Calculated properties

## short-circuited thin-film capacitor of (001)-oriented P4mm PbTiO3 contacted by the RuO2 planes of two SrRuO3(001) electrodes, 17 cation planes thick, ending in PbO, cubic perovskite SrRuO3 strained to fit the film, abrupt single-domain model, with Sr in place of all the outermost cations at its top interface, polarized away from the top interface, planes counted from the interface that the polarization points away from
r²SCAN+rVV10 results
remark: not checked against measurements
mean cation Bader charge in cation plane 7: 1.44 e
mean cation Bader charge in cation plane 8: 2.32 e
mean cation Bader charge in cation plane 9: 1.44 e
mean cation Bader charge in cation plane 10: 2.32 e
mean cation Bader charge in cation plane 11: 1.44 e
mean cation Bader charge in cation plane 12: 2.32 e